Calculated properties

Task: estimate the PET-OMat-S+D3(BJ) (machine-learned potential) result for BiSb$_3$Se$_2$Te$_4$ (Cm, no. 8).
Answer: lowest zone-centre optic mode frequency (negative when imaginary) 42.18 cm^-1

Task: estimate the DFT-LDA result for a Hg-for-Ga substitution in As$_2$GaIn$_2$Sb (P3m1, no. 156) (1 in 4).
Answer: energy of substitution 0.66 eV

Q: What does GGA-PBE give for ordered K$_2$AgSb$_{0.5}$As$_{0.5}$ (Amm2, no. 38)?
A: The average volume per atom is 33.2 A^3/atom.

Task: estimate the GGA-PBE result for a neutral Sb vacancy in InAlAsSb (Pmm2) (32-atom cell).
Answer: average nearest-neighbor outward relaxation at the defect site -0.251 Å and maximum atomic displacement in the host lattice 0.647 Å

Task: estimate the GGA-PBE result for ordered PdSi$_{0.5}$Ge$_{0.5}$ (Pmc2$_1$, no. 26) (remark: doubtful: it includes the strain energy of another functional's geometry).
Answer: ΔE$_{mix}$ vs. Pnma PdSi and Pnma PdGe 15.50 meV/atom

Task: estimate the rev-vdW-DF2 result for TiSSe (P-3m1) (remark: doubtful).
Answer: density of states within about 0.4 eV of the Fermi energy 0.339 states/eV per atom

Q: What does GGA-PBEsol give for a thin film exposing the (100) face of lithium nickel phosphide (LiNiP) (about 8 Å thick (on the ordered crystal's own axes))?
A: The density of states within about 0.2 eV of the Fermi energy is 0.581 states/eV per atom.

Q: What does PBE+U+D3 give for a Cu-for-Zn substitution (site 2 of 2) in ordered Mg$_{0.5}$Zn$_{0.5}$O (P3m1, no. 156) (1 in 8)?
A: The net spin magnetization integrated over the cell is 1 μB and the highest spin magnetic moment among all atomic sites is 0.570 μB.

Q: What does GGA-PBE give for Pb2ZrTiO6 (I4/m)?
A: The average volume per atom is 13.4 A^3/atom.

Experiment gives CrSi (P213) a band gap of 0 eV (metallic, no gap).
Task: estimate the GGA-PBE result for CrSi (P63/mmc).
Answer: calculated band gap 0.00 eV

Task: estimate the GGA-PBEsol result for a Bi-for-Te substitution in a sheet of gallium telluride (GaTe) (1 in 18).
Answer: vacuum work function 5.10 eV

Task: estimate the r2SCAN+SOC result for As substituting for Ge (next to 1 Si and 3 Sn) in Sn2SiGe3 (P3m1) (1 in 12) (remark: doubtful: it includes the strain energy of another functional's geometry).
Answer: energy of substitution 0.20 eV

Q: What does GGA-PBE give for the (100) surface of yttrium nickel phosphide (YNi$_2$P$_2$) (I4/mmm, no. 139) (3.8 Å film)?
A: The vacuum work function is 3.73 eV.

Q: What does GGA-PBEsol give for a neutral Ti vacancy in HfTiO4 (Pc) (24-atom cell, from the pure elements)?
A: The ΔE$_f$ is 15.45 eV.

When CdSe (wurtzite, P63mc) is measured, the electron affinity is 4.95 eV (300 K).
Task: estimate the GGA-PBE result for zinc blende CdSe(110) surface (F$\bar{4}$3m, no. 216) (4.4 Å film).
Answer: electron affinity (EA) 3.89 eV

Q: What does GGA-PBEsol give for SnGe15 (P3m1)?
A: The a-axis length is 4.039 Å and the c-axis length is 26.65 Å.

Q: What does HSE06@PBE give for a two-dimensional crystal of ordered As$_2$S$_{1.5}$Se$_{1.5}$ (Cm, no. 8) (2 layers) (remark: doubtful)?
A: The ionization energy is 5.59 eV.

Q: What does DFT-LDA give for a sheet of BN (P-6m2) (3 layers)?
A: The ionization energy is 6.12 eV.

Task: estimate the GGA-PBEsol result for a two-dimensional crystal of ordered PbS$_{0.5}$Se$_{0.5}$ (remark: doubtful).
Answer: ionization energy 4.31 eV

Task: estimate the GGA-PBE result for titanium iron sulfide (TiFeS$_2$) (P$\bar{3}$m1, no. 164).
Answer: average volume per atom 14.5 A^3/atom

Task: estimate the GGA-PBE result for Bi substituting for Si in willemite-II Si3N4 (I-43d) (1 in 12).
Answer: net spin magnetization integrated over the cell 1 μB and highest spin magnetic moment among all atomic sites 0.134 μB

Task: estimate the GGA-PBEsol result for a thin film exposing the (101) face of barium zinc arsenide (BaZn$_2$As$_2$) (about 12 Å thick (on the ordered crystal's own axes), with P for the outermost As).
Answer: electron affinity (EA) 3.99 eV

Q: What does GGA-PBEsol give for a S-for-Se substitution in CSeTiZr (R3m, no. 160) (1 in 7)?
A: The density of states within about 0.4 eV of the Fermi energy is 0.375 states/eV per atom.

Q: What does GGA-PBE give for Ni$_3$SiW$_2$ Laves phase(10$\bar{1}$0) surface (8.2 Å film)?
A: The vacuum work function is 4.73 eV.

Task: estimate the r2SCAN+D4 result for the (11-20) surface of Mg3ZnO4 (R-3m) (6.0 Å film).
Answer: ionization energy 5.02 eV

Task: estimate the GGA-PBE result for a Pb-for-Mo substitution in TiMoAl$_6$ intermetallic (C2/m, no. 12) (1 in 6) (remark: doubtful: it includes the strain energy of another functional's geometry).
Answer: energy of substitution 4.40 eV

Q: What does MACE-MPA-0 (machine-learned potential) give for Hf5Zr2N7 (Immm)?
A: The bulk modulus B$_0$ is 270 GPa.

Q: What does DFT-LDA give for the (100) surface of molybdenum arsenide (MoAs$_2$) (C2/m, no. 12) (11.8 Å film) (remark: doubtful: it includes the strain energy of another functional's geometry)?
A: The surface energy γ is 1.52 J m-2.

Task: estimate the GGA-PBEsol result for a sheet of Ga8Te3SeS4.
Answer: alloy formation energy referenced to the corresponding Ga$_2$SeS and Ga$_2$TeS sheets 2.993 meV/atom

Task: estimate the GGA-PBEsol result for the (100) surface of cadmium beryllium selenide (CdBe$_4$Se$_5$) (I$\bar{4}$m2, no. 119) (3.7 Å film).
Answer: surface energy γ 0.41 J m-2

Q: What does MACE-MPA-0 (machine-learned potential) give for a neutral Nb vacancy in Nb2GaC MAX phase (P63/mmc) (32-atom cell, from the pure elements)?
A: The ΔE$_f$ is 3.67 eV.

Q: What does r²SCAN give for a two-dimensional crystal of MoSSe (remark: doubtful)?
A: The ionization energy is 5.48 eV.